Calculated properties

crystal, symmetry, case, functional, result
ZnHgSeS, Cc, uniaxially strained by +2.4% along [010], Stillinger-Weber (force field), "energy relative to the unstrained cell 3.293 meV/atom; uniaxial stress, positive in tension 1.814 GPa"
Al2AsSb, P3m1, (10-10)-plane biaxial strain: -3.6%, LDA, "energy relative to the unstrained cell 28.14 meV/atom; mean in-plane stress, positive in tension -5.080 GPa"
Sn2Pb3SeTe4, I4mm, uniaxially strained by +1.2% along [100], PBEsol, "energy relative to the unstrained cell 0.599 meV/atom; uniaxial stress, positive in tension 0.530 GPa"
CdMgS2, P3m1, uniaxially strained by -3% along [1-100], PBEsol, "energy relative to the unstrained cell 3.214 meV/atom; uniaxial stress, positive in tension -1.375 GPa"
AlIn2P2As, P3m1, (0001)-plane biaxial strain: +0.5%, PBEsol, "energy relative to the unstrained cell 0.541 meV/atom; mean in-plane stress, positive in tension 0.710 GPa"
Cd3GeI8, R-3m, (0001)-plane biaxial strain: +1%, vdW-DF-cx, "energy relative to the unstrained cell 1.078 meV/atom; mean in-plane stress, positive in tension 0.478 GPa"
Sn3InLu2O6, C2/m, (010)-plane biaxial strain: -1%, SevenNet-l3i5 (machine-learned potential), "energy relative to the unstrained cell 2.331 meV/atom; mean in-plane stress, positive in tension -2.350 GPa"
Ga5InAs3Sb3, P3m1, (0001)-plane biaxial strain: +1.6%, N12, "energy relative to the unstrained cell 4.695 meV/atom; mean in-plane stress, positive in tension 1.847 GPa"
CdHgSTe, Pmm2, +1.6% biaxial strain in the (001) plane, WC, "energy relative to the unstrained cell 1.722 meV/atom; mean in-plane stress, positive in tension 0.581 GPa"
Al3PAsSb, C222, uniaxially strained by -1% along [010], r2SCAN, "energy relative to the unstrained cell 0.559 meV/atom; uniaxial stress, positive in tension -0.733 GPa"
NaRbS, P4/nmm, uniaxially strained by +0.5% along [001], r2SCAN, "energy relative to the unstrained cell 0.050 meV/atom; uniaxial stress, positive in tension 0.128 GPa"
Si3Ge2Sn, I-4m2, uniaxially strained by +1.2% along [001], OFR2, "energy relative to the unstrained cell 0.712 meV/atom; uniaxial stress, positive in tension 1.107 GPa"
Sn4Se3Te, R-3m, (0001)-plane biaxial strain: +1.5%, r2SCAN, "energy relative to the unstrained cell 3.026 meV/atom; mean in-plane stress, positive in tension 1.111 GPa"
GaNaO2, R-3m, "under biaxial strain of +3% in the (0001) plane, other dimensions fixed", PBEsol, "energy relative to the unstrained cell 19.55 meV/atom; mean in-plane stress, positive in tension 9.806 GPa"
Mg2CdZnTe4, P-4m2, "+3% biaxial strain in the (110) plane, other dimensions held", LDA+U, "energy relative to the unstrained cell 15.52 meV/atom; mean in-plane stress, positive in tension 2.491 GPa"
SiGe4C, P3m1, uniaxially strained by +1.5% along [1-100], HSE06, "energy relative to the unstrained cell 1.850 meV/atom; uniaxial stress, positive in tension 2.116 GPa"